Simulation summary

HZO (space group P-4m2, no. 115), P = 3 GPa by PBEsol -> volume 10.8 Å^3/atom